Computed values

[DD-RSH-CAM] silicon, interstitial Fe atom (Fe_i) (remark: a lower state may be missing; this method missed its lab check): lowest thermodynamically stable charge state = 0.00 e
[r²SCAN+rVV10 with HSE06 band edges] aluminum antimonide, interstitial B atom (B_i) (remark: a lower state may be missing): lowest thermodynamically stable charge state = -1 e
[HSE06 hybrid DFT] α-arsenic triselenide, interstitial B atom (B_i) (remark: a lower state may be missing; this method missed its lab check): lowest thermodynamically stable charge state = -1 e
[DD-RSH-CAM] molybdenite (molybdenum disulfide) (space group P63/mmc), substitutional In on the Mo site (InMo) (remark: this method missed its lab check): lowest thermodynamically stable charge state = -2 e
[DD-RSH-CAM] polar orthorhombic zirconia, interstitial Co atom (Co_i) (remark: a lower state may be missing; a further charge may be stable; this method missed its lab check): lowest thermodynamically stable charge state = -1 e
[DD-RSH-CAM] 2H-tungsten diselenide, substitutional Be on the W site (BeW) (remark: a charge may not be stable; a lower state may be missing; a further charge may be stable): lowest thermodynamically stable charge state = -2 e
[DD-RSH-CAM] disilicon dinitride oxide (space group Cmc21), interstitial Pt atom (Pt_i) (remark: a lower state may be missing; a further charge may be stable; the carriers may be the host's own; a charge may not be stable; this method missed its lab check): lowest thermodynamically stable charge state = -4 e
[DD-RSH-CAM] wurtzite AlN (space group P63mc), Hf on Al's site (remark: a charge may not be stable; a lower state may be missing; a further charge may be stable; this method missed its lab check): lowest thermodynamically stable charge state = -2 e
[HSE06 hybrid DFT] PZT 50/50 (space group R3m), interstitial P atom (P_i) (remark: a lower state may be missing; the guest may have taken a host atom's site; a further charge may be stable; this method missed its lab check): lowest thermodynamically stable charge state = -3 e
[DD-RSH-CAM] diamond-cubic Ge (space group Fd-3m), Mn on Ge's site (remark: a charge may not be stable; a further charge may be stable; this method missed its lab check): lowest thermodynamically stable charge state = -2 e
[DD-RSH-CAM] alpha-quartz SiO2 (space group P3221), Hf on Si's site (remark: the carriers may be the host's own): lowest thermodynamically stable charge state = -2 e
[r²SCAN with HSE06 band edges] ZnInGaO4 (space group R3m), B on In's site (remark: a further charge may be stable): lowest thermodynamically stable charge state = 0.00 e
[r²SCAN+rVV10 with HSE06 band edges] ZnTe (space group F-43m), W on Zn's site (remark: a further charge may be stable; a charge may not be stable): lowest thermodynamically stable charge state = -2 e
[HSE06 hybrid DFT] α-germanium telluride, substitutional Re on the Ge site (ReGe) (remark: this method missed its lab check): lowest thermodynamically stable charge state = -1 e
[HSE06 hybrid DFT] rhombohedral aluminum fluoride, interstitial Mo atom (Mo_i) (remark: a lower state may be missing; a charge may not be stable; this method missed its lab check): lowest thermodynamically stable charge state = -3 e
[HSE06 hybrid DFT] gallium arsenide, substitutional H on the As site (HAs) (remark: a charge may not be stable): lowest thermodynamically stable charge state = -2 e
[DD-RSH-CAM] 4H-SiC (space group P63mc), Ru on C's site, on the 2a site with 4 Si neighbours at a mean 1.89 Å (remark: a charge may not be stable): lowest thermodynamically stable charge state = -2 e
[DD-RSH-CAM] beta-silicon nitride, substitutional Ir on the Si site (IrSi) (remark: the carriers may be the host's own; a charge may not be stable): lowest thermodynamically stable charge state = -5 e
[r²SCAN with HSE06 band edges] ferroelectric lithium niobate, interstitial Cl atom (Cl_i) (remark: a lower state may be missing; a further charge may be stable): lowest thermodynamically stable charge state = -1 e
[HSE06 hybrid DFT] tetragonal BaTiO3 (space group P4mm), Co on Ti's site (remark: the perfect host is probably unstable at 0 K; a charge may not be stable; this method missed its lab check): lowest thermodynamically stable charge state = -3 e
[HSE06 hybrid DFT] silicon carbodiimide nitride (space group Aea2), substitutional In on the Si site (InSi) (remark: the carriers may be the host's own; a charge may not be stable; a further charge may be stable; not checked against measurements): lowest thermodynamically stable charge state = -3 e
[DD-RSH-CAM] zinc-blende GaSb (space group F-43m), O on Sb's site (remark: a charge may not be stable; this method missed its lab check): lowest thermodynamically stable charge state = -3 e
[HSE06 hybrid DFT] beta-gallium oxide, substitutional Rh on the Ga site (RhGa), on the 4i site with 6 O neighbours at a mean 2.00 Å: lowest thermodynamically stable charge state = 0.00 e
[r²SCAN with HSE06 band edges] Zn4SeS3 (space group P-43m), substitutional Sb on the Se site (SbSe), an ordered alloy (remark: a further charge may be stable; this method missed its lab check): lowest thermodynamically stable charge state = -1 e
[r²SCAN with HSE06 band edges] cubic yttrium oxide, interstitial N atom (N_i) (remark: a lower state may be missing; the guest may have taken a host atom's site; a further charge may be stable): lowest thermodynamically stable charge state = -3 e
[HSE06 hybrid DFT] wurtzite GaN (space group P63mc), interstitial Pt (remark: a lower state may be missing; a further charge may be stable; this method missed its lab check): lowest thermodynamically stable charge state = 0.00 e
[r²SCAN+rVV10 with HSE06 band edges] orthorhombic antimony selenide (space group Pnma), substitutional B on the Sb site (BSb), on the 4c site with 6 Se neighbours at a mean 2.95 Å (remark: a further charge may be stable; a charge may not be stable; a lower state may be missing): lowest thermodynamically stable charge state = -2 e
[DD-RSH-CAM] α-arsenic telluride, interstitial Mg atom (Mg_i) (remark: a further charge may be stable; a lower state may be missing; the guest may have taken a host atom's site; this method missed its lab check): lowest thermodynamically stable charge state = 0.00 e
[HSE06 hybrid DFT] MgO (space group Fm-3m), Se on O's site (remark: a further charge may be stable): lowest thermodynamically stable charge state = 0.00 e
[r²SCAN+rVV10 with HSE06 band edges] hexagonal cadmium sulfide, substitutional C on the S site (CS) (remark: a charge may not be stable; a further charge may be stable): lowest thermodynamically stable charge state = -2 e
[DD-RSH-CAM] YAG (Y3Al5O12) (space group Ia-3d), Ru on Al's site, on the 16a site with 6 O neighbours at a mean 1.92 Å (remark: a further charge may be stable): lowest thermodynamically stable charge state = -1 e
[DD-RSH-CAM] HZO (space group Cmmm), substitutional Ge on the Hf site (GeHf): lowest thermodynamically stable charge state = -2 e